[DFT (r2SCAN)] fluorite CaF2, Sn(i) migration, path: the lowest for long-range travel, charge 0 (remark: depends on the cell's size; a rival form or path lies close; not checked against measurements): minimum eigenvalue of ΔPij = Pij(saddle) − ⟨Pij(ground state)⟩, averaged over orientations, P being the elastic dipole tensor (positive for expansion) = -5.6 eV, middle eigenvalue of ΔP = P_saddle − ⟨P_ground state⟩, with ⟨ ⟩ the average over orientations (positive for lattice expansion) = 0.7 eV, largest principal value of the saddle-point elastic dipole tensor relative to the orientationally averaged ground-state dipole tensor (positive for lattice expansion) = 16.1 eV
[DFT (r2SCAN)] HfSiO4 [I41/amd], Cl migration by the vacancy mechanism, path: the lowest for long-range travel, on O's site, paired with a vacancy of O, charge +1 (remark: not checked against measurements): minimum eigenvalue of ΔPij = Pij(saddle) − ⟨Pij(ground state)⟩, averaged over orientations, P being the elastic dipole tensor (positive for expansion) = -11.0 eV, middle eigenvalue of ΔP = P_saddle − ⟨P_ground state⟩, with ⟨ ⟩ the average over orientations (positive for lattice expansion) = -3.9 eV, largest principal value of the saddle-point elastic dipole tensor relative to the orientationally averaged ground-state dipole tensor (positive for lattice expansion) = 13.9 eV
[DFT (r2SCAN)] monoclinic ZrO2 [P2_1/c, no. 14], interstitial vanadium diffusion, path: the lowest for long-range travel along one line, charge +2 (remark: a rival form or path lies close; the supercell may bias an open shell's anisotropy; not checked against measurements): minimum eigenvalue of ΔPij = Pij(saddle) − ⟨Pij(ground state)⟩, averaged over orientations, P being the elastic dipole tensor (positive for expansion) = 2.4 eV, middle eigenvalue of ΔP = P_saddle − ⟨P_ground state⟩, with ⟨ ⟩ the average over orientations (positive for lattice expansion) = 6.7 eV, largest principal value of the saddle-point elastic dipole tensor relative to the orientationally averaged ground-state dipole tensor (positive for lattice expansion) = 26.0 eV
[DFT (PBEsol)] alpha-quartz GeO2, Zr(i) migration, path: the lowest for long-range travel along one line, charge +4 (remark: a rival form or path lies close; not checked against measurements): minimum eigenvalue of ΔPij = Pij(saddle) − ⟨Pij(ground state)⟩, averaged over orientations, P being the elastic dipole tensor (positive for expansion) = -4.5 eV, middle eigenvalue of ΔP = P_saddle − ⟨P_ground state⟩, with ⟨ ⟩ the average over orientations (positive for lattice expansion) = -1.9 eV, largest principal value of the saddle-point elastic dipole tensor relative to the orientationally averaged ground-state dipole tensor (positive for lattice expansion) = 6.0 eV
[hybrid DFT (HSE06)] cubic Sc2O3, diffusion of Sc-site La via Sc vacancies, path: the lowest for long-range travel, charge -3 (remark: a rival form or path lies close; not checked against measurements): minimum eigenvalue of ΔPij = Pij(saddle) − ⟨Pij(ground state)⟩, averaged over orientations, P being the elastic dipole tensor (positive for expansion) = -8.5 eV, middle eigenvalue of ΔP = P_saddle − ⟨P_ground state⟩, with ⟨ ⟩ the average over orientations (positive for lattice expansion) = -7.2 eV, largest principal value of the saddle-point elastic dipole tensor relative to the orientationally averaged ground-state dipole tensor (positive for lattice expansion) = 3.1 eV
[DFT (PBEsol)] Ni [Fm-3m], Cr migration by the vacancy mechanism, path: the lowest for long-range travel, on Ni's site, paired with a vacancy of Ni (remark: a rival form or path lies close; the same calculation in RPBE missed its lab check): minimum eigenvalue of ΔPij = Pij(saddle) − ⟨Pij(ground state)⟩, averaged over orientations, P being the elastic dipole tensor (positive for expansion) = -0.8 eV, middle eigenvalue of ΔP = P_saddle − ⟨P_ground state⟩, with ⟨ ⟩ the average over orientations (positive for lattice expansion) = -0.4 eV, largest principal value of the saddle-point elastic dipole tensor relative to the orientationally averaged ground-state dipole tensor (positive for lattice expansion) = 8.3 eV